Calculated properties

Q: What does r2SCAN give for LiTaB3 [P6/mmm]?
A: The density is 6.98 g cm⁻³, the cohesive energy is 6.18 eV atom⁻¹ and the electronic density of states at the Fermi level N(EF) is 0.208 per eV per atom.

Q: What does r2SCAN+rVV10 give for BaPo [Fm-3m]?
A: The density is 6.30 g cm⁻³, the E_hull (compound itself excluded from the hull) is -278 meV/atom and the cohesive energy is 4.20 eV atom⁻¹.
Measurements on it find a density of 6.3 g/cm³ (halite type).

Q: What does r2SCAN+rVV10 give for BiGaO3 [P4mm]?
A: The density is 8.59 g cm⁻³ and the cohesive energy is 4.56 eV atom⁻¹.

Q: What does r2SCAN+U give for Sr39LaCu15HgO64 [C2]?
A: The density is 5.56 g cm⁻³.

Q: What does r2SCAN give for HfW7N12 [P-31m]?
A: The density is 12.05 g cm⁻³, the E_hull (compound itself excluded from the hull) is 24 meV/atom, the cohesive energy is 6.69 eV atom⁻¹ and the electronic density of states at the Fermi level N(EF) is 0.15 per eV per atom.

Q: What does r2SCAN give for FeHfTe [F-43m]?
A: The density is 11.03 g cm⁻³, the E_hull (compound itself excluded from the hull) is 282 meV/atom and the cohesive energy is 4.77 eV atom⁻¹.

Task: estimate the r2SCAN result for CaLaPd6 [P4mm] (spin-paired calculation).
Answer: density 9.33 g cm⁻³, cohesive energy 4.50 eV atom⁻¹ and electronic density of states at the Fermi level N(EF) 0.331 per eV per atom

Task: estimate the r2SCAN+U+rVV10 result for MoO3 [P6_3/m].
Answer: density 3.99 g cm⁻³ and E_hull (compound itself excluded from the hull) 60 meV/atom
Experiment gives MoO3 (rhombic, Pnma) a density of 4.7 g/cm³.

Q: What does r2SCAN give for YPaO4 [I4_1/amd]?
A: The density is 8.26 g cm⁻³, the E_hull (compound itself excluded from the hull) is -156 meV/atom and the cohesive energy is 7.66 eV atom⁻¹.

Q: What does r2SCAN give for Ba2Sr4Y3W6N18 [C2/m]?
A: The density is 7.82 g cm⁻³, the E_hull (compound itself excluded from the hull) is -2 meV/atom, the cohesive energy is 5.97 eV atom⁻¹ and the electronic density of states at the Fermi level N(EF) is 0.11 per eV per atom.

Q: What does PBEsol give for Hf10InGa3C6Sb [P3m1]?
A: The density is 11.43 g cm⁻³, the E_hull (compound itself excluded from the hull) is 25 meV/atom and the electronic density of states at the Fermi level N(EF) is 0.29 per eV per atom.

Task: estimate the r2SCAN result for TiVW2C4 [R-3m].
Answer: density 10.64 g cm⁻³, E_hull (compound itself excluded from the hull) 78 meV/atom, cohesive energy 7.39 eV atom⁻¹ and electronic density of states at the Fermi level N(EF) 0.14 per eV per atom